a-InGaZnO4 cooled at a rate of 270 × 10¹² K/s, O atom (bonded to 2 In and 1 Ga; 3.05 Å from the defect) at an O vacancy holding one H (charge +1; as H on metal; the missing O was bonded to 1 In, 1 Ga and 1 Zn; nearest metals Ga at 1.8 Å, Zn at 1.9 Å, In at 2.2 Å, Zn at 3.2 Å and Ga at 3.2 Å) by DFT (r2SCAN) (remark: such values missed their lab check; a learned potential made the glass) -> nuclear quadrupole coupling constant C_Q of ¹⁷O 4.70 MHz, EFG asymmetry parameter η 0.38